Task: estimate the optB88-vdW//rev-vdW-DF2 result for the reaction Rh(EtCp)(cod)* → Rh(cyclo[C(CHCH3)CHCHCHCH])(cod)* + H* on Rh(111) precovered with 7.6 O per nm² (1.57 nm² cell, cod: 1,5-cyclooctadiene) (remark: the same calculation in rev-vdW-DF2 missed its lab check on clean surfaces' barriers; includes a transfer of charge that depends on the cell, and is probably overstated; the layer has a lower arrangement that the search missed; the layer rearranges into a higher form than its reference, and a lower one may exist; the search may have missed a lower arrangement of the layer).
Answer: forward activation barrier from the adsorbed reactant 1.13 eV